Al(CH3)F2 adsorbed on Mo(110) by detailed balance with unit sticking on r²SCAN+rVV10//rev-vdW-DF2 (remark: the same calculation in rev-vdW-DF2 missed its lab check on binding energies; some starts fell apart, so it may be short-lived) => log10 of the desorption rate constant in s⁻¹ (200 °C) -5.2, log10 of the desorption rate constant in s⁻¹ (300 °C) -1.4, log10 of the desorption rate constant in s⁻¹ (400 °C) 1.3
H-covered Si(110), reaction SnH4(g) + H* → SnH3* + H2(g) (exchange with a surface group; the molecule's Sn atom gives one of its own H atoms to the leaving group, and takes the surface's) at a surface Si atom, 1.25 nm² cell by HSE06-D3(BJ)//r²SCAN+rVV10 (remark: not checked against measurements) => adsorption energy before reaction (negative if bound) -0.26 eV, reaction energy (from the separated reactants to the separated products) -0.56 eV, reaction energy (from the separated reactants to the adsorbed products, before desorption) -0.61 eV, desorption energy of the gaseous product 0.06 eV
cubic GaAs, defect pair of a Be-on-Ga substitution and an As antisite on the Ga site ($\mathrm{Be_{Ga}}$–$\mathrm{As_{Ga}}$), charge -1, Cs symmetry, local vibrational mode: the 2nd highest of 3 by DFT (r2SCAN) => harmonic wavenumber 470 cm-1, harmonic wavenumber (64-site cell, one k-point) 490 cm-1
Ta (space group No. 229), Mo at a substitutional site ($\mathrm{Mo_{Ta}}$) by RPBE on r²SCAN geometries (remark: not checked against measurements) => solution energy (against bulk Mo) -0.34 eV
the reaction Ru(acac)2(CO)2(g) + 25 O3(g) → Ru(s) + 12 CO2(g) + 25 O2(g) + 7 H2O(g), acac: acetylacetonate by rev-vdW-DF2 (remark: this method missed its lab check, putting depositions too far uphill) => electronic reaction energy -84.06 eV, reaction free energy with each gas at 1 bar (200 °C) -96.02 eV, reaction free energy with each gas at 1 bar (300 °C) -98.58 eV, reaction free energy with each gas at 1 bar (400 °C) -101.07 eV
dissociative electron ionisation of an isolated GaH$_2$(OH) molecule into GaH$_2$⁺, neutral OH and 2 outgoing electrons by CCSD(T)//ωB97X-D3(BJ) (remark: not checked against measurements) => thermochemical threshold energy at 0 K 11.67 eV
Al(N(CH$_3$)$_2$)3 surface species on the Al-terminated (110) facet of Al$_3$Ta by detailed balance with unit sticking on optB88-vdW//rev-vdW-DF2 (remark: the same calculation in rev-vdW-DF2 missed its lab check on binding energies) => log10 of the desorption rate constant in s⁻¹ (200 °C) -11.2, log10 of the desorption rate constant in s⁻¹ (300 °C) -5.8, log10 of the desorption rate constant in s⁻¹ (400 °C) -2.1
(0001) surface of β-Si$_3$N$_4$ with 6.0 OH and 6.0 NH groups per square nanometre, pyridine adsorbed, lateral cell area 1.50 nm², under 10 Pa of gas by transition-state theory on rev-vdW-DF2//r²SCAN+rVV10 (remark: not checked against measurements; the slab has a lower form) => log10 of the equilibrium fractional coverage by the intact molecule, ignoring reactions (250 °C) -5.4
one nitrogen atom incorporated on the nickel sublattice of NiSi at 5.0 Å below the Ni/Si-terminated (010) face, b < a < c setting, N relaxes off-site by rev-vdW-DF2 (remark: this method missed its lab check on pure metals) => substitution energy (N taken from gaseous NH3 minus 3/2 H2, Ni returned to ferromagnetic solid Ni) 2.70 eV
clean TiN (100) facet, reaction benzotriazole → C6H4N3* + H* (by N-H scission, with the H going to the surface's N), simulation cell cross-section 1.16 nm² by RPBE//r²SCAN+rVV10 (remark: r2SCAN+rVV10 missed its lab check on barriers) => activation barrier (from the adsorbed state) 0.56 eV, transition-state energy (relative to the separated reactants) 0.78 eV
a single Cu adatom on one layer of pseudomorphic Pd on Cu(100) by r²SCAN+rVV10 (remark: this method missed its lab check on metal adatoms; the adatom is partly embedded, or the surface buckles under it; the added element's arrangement is assumed) => adsorption energy from the free atom (negative if bound) -3.662 eV
B-Ta$_2$O$_5$, Al-on-Ta substitution ($\mathrm{Al_{Ta}}$) by DFT (r2SCAN) => Bader charge of the Al atom (defect charge 0) 2.61 e, Bader charge of the Al atom (defect charge -1) 2.61 e, Bader charge of the Al atom (defect charge -2) 2.61 e
SiO$_2$/Si(001) (model 2), Si dangling bond (backed by three Si, a model of the Pb1 centre) near the interface, 1.1 Å into the Si from interface 2, total charge 0, reaction: Si• + H2 → Si-H + H by r²SCAN+rVV10 + transition-state theory with a kT/h prefactor (remark: one path at one site in one model; the released atom ends up bonded, not free; the same calculation in HSE06 missed its lab check) => log10 of the zero-point-corrected forward rate per second (at 125 °C) 1.8, log10 of the zero-point-corrected forward rate per second (at 400 °C) 6.6, log10 of the zero-point-corrected reverse rate per second (at 125 °C) 6.9, log10 of the zero-point-corrected reverse rate per second (at 400 °C) 9.6
2H-MoS2 (space group P63/mmc), N on S's site next to Nb on Mo's site, 2H polytype, at the measured lattice, charge 0, Cs symmetry, local vibrational mode: the 4th highest of 4, mostly of atoms other than the defect's N, in a phonon gap by DFT (r2SCAN) => share of the mode's kinetic energy (on a Mo 1.99 Å from the defect's N, the higher in share of 2 such) 0.20, share of the mode's kinetic energy (on a Mo 1.99 Å from the defect's N, the lower in share of 2 such) 0.20, share of the mode's kinetic energy (on a Nb 2.02 Å from the defect's N) 0.20, share of the mode's kinetic energy (on the defect's N) 0.03
SiCl3CH3 adsorbed on Si-terminated ZrSi2(021) (axes c < a < b) by r²SCAN+rVV10//rev-vdW-DF2 (remark: the same calculation in rev-vdW-DF2 missed its lab check) => adsorption energy (negative if bound) -0.42 eV, formation energy (against CH4(g), SiH4(g), HCl(g) and H2(g)) -2.91 eV
In-Zn-O in the amorphous phase (In:Zn at. ratio 1:5), O atom (bonded to 1 In and 3 Zn; 2.75 Å from the defect) at an O vacancy holding two H (charge 0; as two H on metals; the missing O was bonded to 1 In and 3 Zn; nearest metals Zn at 2.0 Å, Zn at 2.1 Å, In at 2.4 Å, Zn at 2.6 Å and Zn at 2.6 Å) by DFT (r2SCAN) (remark: not checked against measurements; a learned potential made the glass; with the core hole its sign may differ) => initial-state O 1s binding-energy shift (relative to its element's mean in the defect-free film) 0.17 eV, initial-state O 1s binding-energy shift (relative to the same atom without the defect) 0.28 eV
gas-phase ion-pair formation e⁻ + Mg(OH)(OEt) → Mg(OH)⁻ + OEt⁺ (rearranged) + e⁻ by CCSD(T)//ωB97X-D3(BJ) (remark: not checked against measurements) => thermochemical threshold energy at 0 K 9.31 eV
gas-phase ion-pair formation e⁻ + GeMe3Cl → GeMe3⁺ + Cl⁻ + e⁻ by CCSD(T)//ωB97X-D3(BJ) (remark: not checked against measurements) => thermochemical threshold energy at 0 K 7.31 eV
corundum (Al$_2$O$_3$), defect pair of a H interstitial defect and a vacant Al site ($\mathrm{H_{i}}$–$\mathrm{Va_{Al}}$), charge 0, spin 1, about C1 symmetry, nucleus: O with 4 Al at 1.87 to 2.01 Å, 2.5 Å from the atom with the most spin by hybrid DFT (HSE06) (remark: the ground state is unsure) => principal ¹⁷O hyperfine value (smallest in size) 0.86 MHz, principal ¹⁷O hyperfine value (middle in size) 0.92 MHz, principal ¹⁷O hyperfine value (largest in size) -26.5 MHz, core-polarization part of the isotropic ¹⁷O hyperfine coupling 7.51 MHz
clean (10$\bar{1}$0)-oriented AlN surface, C atom (in C3H9Si; bonded to 3 H and Si; one of 2 alike) of the adsorbed product of the step SiMe3(NMe2) → SiMe3* + NMe2*, surface coverage 1.08 nm⁻² by r²SCAN+rVV10 (remark: the product may have lower forms) => bond length C-H 1.09 Å, bond length C-Si 1.87 Å, height above the adsorbate-free surface's top heavy atom 2.9 Å
amorphous InGaZnO4, Ga atom (bonded to 4 O; 3.74 Å from the defect) at interstitial H (charge -1; as H on metal; nearest metals Zn at 1.7 Å, Zn at 1.7 Å, In at 2.6 Å, Ga at 3.3 Å and Zn at 3.3 Å) by LAK on r²SCAN geometries (remark: such values missed their lab check; a learned potential made the glass; usually not the lowest form at this charge) => quadrupole coupling C_Q of ⁷¹Ga 8.5 MHz
dissociative attachment process e + SiFCl$_2$ → Cl + SiFCl⁻ in the gas phase by ωB97M-V//ωB97X-D3(BJ) (remark: not checked against measurements) => thermochemical threshold energy at 0 K 1.94 eV
4H-SiC (space group No. 186), vacant C site ($\mathrm{Va_{C}}$), 4H polytype, charge -1, spin 1/2, on the quasi-cubic site of C, about Cs symmetry, nucleus: C with 4 Si at 1.87 to 1.93 Å, 1.93 Å from the atom with the most spin, mean of 2 alike by r²SCAN on HSE06 geometries (remark: in a test radical the isotropic part was over 25% off the all-electron value) => isotropic ¹³C hyperfine coupling a 46.0 MHz, axial ¹³C hyperfine coupling b (A∥ = a + 2b) 5.12 MHz
amorphous indium gallium zinc oxide with an atomic ratio of In:Ga:Zn = 3:1:1, O atom (of a hydroxyl; neighbours In at 2.20 Å (which has 5 O), In at 2.21 Å (6 O), In at 2.38 Å (6 O); H at 1.009 Å; 1.01 Å from the defect) at interstitial H (charge +1; as a hydroxyl; nearest metals In at 2.6 Å, In at 2.6 Å, In at 2.8 Å, In at 2.9 Å and In at 3.1 Å) by LAK ΔSCF on r²SCAN geometries (remark: a learned potential made the glass; without the cell's charged background, about 0.2 eV higher per unit of positive charge) => core-level O 1s binding-energy shift (relative to its element's mean in the defect-free film) 1.66 eV